Simulation summary

A Ga atom (bonded to 4 O; 2.86 Å from the defect) at an O vacancy holding one H (charge -1; as H on metal; the missing O was bonded to 2 Ga and 1 Zn; nearest metals Ga at 1.6 Å, Zn at 2.0 Å, Ga at 2.9 Å, Zn at 3.0 Å and Zn at 3.3 Å) in gallium zinc oxide (amorphous, 1 Ga per 5 Zn) was studied in DFT-r2SCAN (remark: such values missed their lab check; a learned potential made the glass; metals trap two of the electrons, and in HSE06 such forms are almost never as stable as charge +1; the sign means little, as η is near 1), where its ⁷¹Ga quadrupole coupling C_Q (eQV_zz/h) equals -23.5 MHz and its asymmetry parameter of the nuclear quadrupole interaction equals 0.92.